DFT results

* amorphous phase of GeSe2, reaction Se-Se + CH3OH → Se-OCH3 + H-Se of one molecule with one Se-Se bond, at one 2.34 Å bond picked as typical, with the attacked Se bonded to 1 Se and 1 Ge, and the leaving Se to 1 Se and 1 Ge at an angle of 98° to the bond, in the product: r2SCAN+rVV10 (remark: a learned potential made the glass) distance from the attacked Se to the leaving Se 3.05 Å, distance from the attacked Se to the molecule's O 1.84 Å, distance from the molecule's O to the transferred H 5.70 Å, distance from the leaving Se to the transferred H 1.48 Å
* amorphous phase of As2Se3, reaction Se-Se + H2O → Se-OH + H-Se of one molecule with one Se-Se bond, at one 2.36 Å bond picked for a low transition state, with the attacked Se bonded to 1 Se and 1 As, and the leaving Se to 1 Se and 1 As at an angle of 99° to the bond, with the molecule beside it, before it reacts: r2SCAN+rVV10 (remark: a learned potential made the glass) distance from the attacked Se to the leaving Se 2.37 Å, distance from the attacked Se to the molecule's O 3.80 Å, distance from the molecule's O to the transferred H 0.97 Å, distance from the leaving Se to the transferred H 2.51 Å